hydroxylated m-ZrO2(-111) with 4.5 bridging OH/nm², reaction O-H* + Ru(EtCp)2 → O-Ru(EtCp)* + EtCpH (Ru(EtCp)2 = bis(ethylcyclopentadienyl)ruthenium) at a full inhibitor layer of bis(dimethylamino)dimethylsilane (bound by SiMe2(NMe2)2 + H* → SiC4H12N* + C2H7N; 2.3 per nm²), less one molecule per cell,, at a gas pressure of 10 Pa, in a 1.33 nm² simulation cell by transition-state theory on rev-vdW-DF2//r2SCAN+rVV10 (remark: not checked against measurements; with estimated vibrations) → log₁₀ of the net reaction rate per surface site (s⁻¹) at 150 °C, side reactions ignored -21.8, log₁₀ of the net reaction rate per surface site (s⁻¹) at 250 °C, side reactions ignored -18.0, log₁₀ of the net reaction rate per surface site (s⁻¹) at 350 °C, side reactions ignored -15.4